{"formula": "germanium (Ge)", "case": "yttrium on a lattice site (Y_Ge), at the measured lattice, charge 0, spin 1/2, about C3v symmetry, nucleus: Ge with 4 Ge at 2.46 to 2.52 Å, 2.52 Å from the atom with the most spin, mean of 3 alike", "xc": "DFT-HSE06", "remark": "this charge is never the stable one; probably depends on the cell's size; sensitive to the k-mesh; the isotropic part lacks core polarization", "⁷³Ge principal hyperfine coupling constant of smallest magnitude [MHz]": -9.16, "intermediate-magnitude principal value of the ⁷³Ge hyperfine tensor [MHz]": -9.78, "principal component of A(⁷³Ge) with the largest absolute value [MHz]": -14.4}
{"formula": "cyclo[C(CHCHO)CHCHCHCH]_ad + O_ad → cyclo[C(CHCO)CHCHCHCH]_ad + OH_ad on the (100) surface of Rh", "xc": "rev-vdW-DF2", "remark": "this method missed its lab check", "ΔE‡ from the separately adsorbed reactants [eV]": 1.07}
{"formula": "rock salt Al0.75Sc0.25N with As on 2.08% of the anion sites", "case": "stress-free, one quasi-random Al36Sc12N47As cell", "xc": "r2SCAN+rVV10", "remark": "not checked against measurements", "a-axis lattice parameter [Å]": 4.202}
{"formula": "bare Ag(111)", "case": "ordered monolayer of the phosphonic acid C7H9O3P (R-PO(OH)2 → RPO3H* + ½ H2, R = benzyl), 3.97 molecules per nm², 2 per cell", "xc": "rev-vdW-DF2", "remark": "this kind of calculation missed its lab check; such changes were mostly too negative", "work function change upon coating [eV]": -0.48}
{"formula": "adlayer of tmeda on Al-terminated NiAl(100)", "case": "1.0 nm² cell, tmeda: tetramethylethylenediamine", "xc": "r2SCAN+rVV10//rev-vdW-DF2", "remark": "not checked against measurements", "integral adsorption energy per adsorbate at 1.0 nm⁻² (negative if bound) [eV]": -1.88, "integral adsorption energy per adsorbate at 2.0 nm⁻² (negative if bound) [eV]": -1.29, "integral adsorption energy per adsorbate at 3.0 nm⁻² (negative if bound) [eV]": -1.18}
{"formula": "β-Si3N4(0001) covered with NH2 (6.0 nm⁻²) and NH (6.0 nm⁻²)", "case": "band of the antisymmetric C-H stretch of CH3 bonded to N (one mode per cell) at the reacting site after the step N-Hf(NH2)(NEtMe)2* + NH3 → N-Hf(NH2)2(NEtMe)* + HNEtMe (earlier: Hf(NEtMe)4 binds at N-H and loses NEtMe as HNEtMe, then NH3 replaces the grafted group's NEtMe with NH2, releasing HNEtMe), 1.5 nm² cell", "xc": "r2SCAN+rVV10", "remark": "such values missed their lab check in r2SCAN+rVV10; the product may have lower forms", "harmonic wavenumber [cm^-1]": 3079, "0→1 transition wavenumber (Morse oscillator estimate) [cm^-1]": 2950, "ω_harm (D in place of H) [cm^-1]": 2275}
{"formula": "polar orthorhombic (Pca21) ZrO2 with Ba on 6.25% of the cation sites and Nb on 12.5% of the cation sites", "case": "stress-free, one quasi-random Zr26Nb4Ba2O64 cell, single domain, axis 1 the long one and 3 along the polarization as counted from fluorite", "xc": "DFT-HSE06", "remark": "not checked against measurements", "C11 [GPa]": 193, "C22 [GPa]": 311, "C33 [GPa]": 285, "C23 [GPa]": 83, "C13 [GPa]": 29, "C12 [GPa]": 59}
{"formula": "Ru(0001) slab with an ordered (2×2) overlayer of O adatoms in threefold hcp positions (¼ monolayer)", "case": "F atom (bonded to C) of intact adsorbed CF, coverage 0.99 per nm²", "xc": "r2SCAN on r2SCAN+rVV10 geometries", "remark": "at best metastable, as a reacted form is lower", "ground-state q_Bader(F) [e]": -0.64, "QTAIM charge of F in the presence of the core hole, including the hole's charge [e]": 0.02, "gain in QTAIM electron population of the adsorbate due to the core hole (exaggerates the charge transfer)": 0.77}
{"formula": "amorphous multicomponent oxide with In, Ga and Zn cations in a mole ratio of 1:4:1", "case": "O atom (bonded to 1 In, 1 Ga and 1 Zn; 3.63 Å from the defect) at an O vacancy holding one H (charge +1; as H on metal; the missing O was bonded to 1 In, 1 Ga and 2 Zn; nearest metals Zn at 1.9 Å, Zn at 1.9 Å, In at 2.2 Å, Ga at 2.5 Å and Ga at 3.6 Å)", "xc": "DFT-r2SCAN", "remark": "such values missed their lab check; a learned potential made the glass", "C_Q(¹⁷O) [MHz]": 5.55, "asymmetry ηQ of the quadrupole coupling tensor": 0.27}
{"formula": "dangling bond of As3≡Ga• type near the In0.5Ga0.5As(110)/Al2O3 interface", "case": "0.8 Å into the In0.5Ga0.5As from interface 2, the lower (110) face of In0.5Ga0.5As against Al2O3, total charge 0, reaction: Ga-H → H in one of that atom's back bonds", "xc": "HISS", "remark": "one path at one site in one model; the bonds that change differ from those named; not checked against measurements", "forward barrier height [eV]": 1.67, "barrier height for the reverse reaction [eV]": 0.51, "reaction energy, ΔE [eV]": 1.16}
{"formula": "AlN(10-10) with full OH coverage of the surface Al sites and full H coverage of the surface N sites (one per site)", "case": "reaction O-H* + WF6 → O-WF5* + HF (first ligand exchange), 0.93 nm² cell", "xc": "RPBE//r2SCAN+rVV10", "remark": "r2SCAN+rVV10 missed its lab check on barriers", "apparent barrier referenced to separated reactants [eV]": 0.32, "reverse activation barrier measured from the adsorbed final state [eV]": 0.34}
{"formula": "the gas-phase protolysis MoCp2Cl2 + CH3OH → Mo(CH3O)CpCl2 + CpH", "xc": "ωB97M-V//ωB97X-D3(BJ)", "remark": "this method missed its lab check on transition metals' reaction enthalpies", "ΔH_rxn at 298 K [kJ/mol]": 64.2, "ΔG_rxn (100 °C, 1 bar) [kJ/mol]": 48.0, "ΔG_rxn (200 °C, 1 bar) [kJ/mol]": 44.1, "ΔG_rxn (300 °C, 1 bar) [kJ/mol]": 40.4, "ΔG_rxn (400 °C, 1 bar) [kJ/mol]": 36.8}
{"formula": "Ti2 supported on trimethylsilylated α-cristobalite SiO2(101) with OSiMe3 and OH surface densities of 2.4 and 2.4 nm⁻², respectively", "xc": "r2SCAN+rVV10", "remark": "this method missed its lab check; reactions weren't searched for, so a lower one may exist", "ΔE (surface-bond-breaking vs lowest-energy intact configuration) [eV]": -4.58}
{"formula": "the gas-phase dissociative ionization e⁻ + NbCl4(NHtBu) → NbCl4⁺ + NHtBu + 2 e⁻", "xc": "PBE0-D3(BJ)//ωB97X-D3(BJ)", "remark": "not checked against measurements", "thermochemical threshold at 0 K [eV]": 10.38}
{"formula": "Ni", "sg": "Fm-3m", "case": "Zr migration by the vacancy mechanism, path: the lowest for long-range travel, on Ni's site, paired with a vacancy of Ni", "xc": "RPBE", "remark": "this method missed its lab check", "lowest principal value of the migration dipole tensor, P_saddle − ⟨P_ground⟩ with the ground state averaged over its orientations (positive when it dilates the lattice) [eV]": -2.3, "middle principal value of the elastic dipole difference between the transition state and the orientational average of the ground state, positive for expansion [eV]": 2.4, "largest eigenvalue of ΔPij = Pij(saddle) − ⟨Pij(ground state)⟩ averaged over orientations (positive for lattice expansion) [eV]": 8.4}
{"formula": "hydroxylated rutile SnO2(110) with 4.7 terminal OH and 4.7 bridging OH per nm²", "case": "reaction O-H* + SnBr4 → O-SnBr3* + HBr (first ligand exchange), 1.29 nm² cell", "xc": "r2SCAN+rVV10", "remark": "sensitive to the slab's thickness", "Bader charge of reacting H (TS) [e]": 0.26, "Bader charge of reacting Sn (TS) [e]": 1.95, "Bader charge of reacting Br (TS) [e]": -0.26}